r²SCAN+rVV10 run on cubic La₃GaBr₃ (Pm-3m) finished: elastic constant C11 = 125 GPa, elastic constant C12 = 10.5 GPa, elastic constant C44 = 14.8 GPa